Calculated properties

r²SCAN+rVV10 predicts that a gain peak (mostly the antisymmetric deformation of CH3 bonded to N) in the infrared difference spectrum (after less before, reacting groups only, field normal to the surface, 20 cm-1 line width) of the step SiMe3(NMe2) → SiMe3* + NMe2* on bare Si(100), with buckled dimers (p(2×2)) (1.2 nm² cell) (remark: not checked against measurements; this method's intensities are noisy on Si and Ge, and weak ones by twofold or more; the product may have lower forms) has a per-cell gain in infrared absorption intensity, given as that of one equally tall line of 8.4 km/mol.